- WTaS3Se, two-dimensional crystal: r²SCAN theoretical band gap 0.00 eV
- Ti2PdNiSi4 in Pm, P = 4.5 GPa: AM05 theoretical band gap 0.00 eV